| Formula | Space group | System | Functional | Remark | E_seg at the site nearest the fault plane, negative for binding [eV] |
|---|---|---|---|---|---|
| hexagonal hafnium (Hf) | P63/mmc, #194 | Bi replacing Hf at the I2 fault, (0001) plane, | PBEsol on r²SCAN geometries | not checked against measurements | -0.587 |